We ran r2SCAN+D3(BJ) on Hf2TaWS4Se4 (C2/m) (remark: without LO-TO splitting) and found that its ω_max(Γ) is 340 cm⁻¹.